When the etch step (*O)SiF3 + HF(g) + iPrOH(g) → *OH + CH3(CH(CH3)(OH))(g) + SiF4(g) (HF breaking the last Si-O back bond, with iPrOH as the proton's relay; once the site has reacted with 1 HF) on OH-terminated α-quartz SiO2(0001) (9.7 geminal silanols/nm²) (1.44 nm² surface cell) is calculated with rev-vdW-DF2//r2SCAN+rVV10 (remark: not checked against measurements), the E_ads of both molecules together before reaction (negative if bound) is -1.41 eV, the energy of reaction between the separated reactants and the separated products is -0.38 eV, the ΔE_rxn (separated reactants → adsorbed products, before desorption) is -0.76 eV and the energy required to desorb both product molecules into the gas phase is 0.38 eV.